* Ca4GeS5, (100) slab, ca. 9 Å thick, in the ordered crystal's own setting, outermost Ca sites occupied by Pb: hybrid DFT (HSE06) calculated bandgap energy 2.4 eV
* Co2Pt3NiAu2 (P-1, #2): hybrid DFT (HSE06) calculated bandgap energy 0.0 eV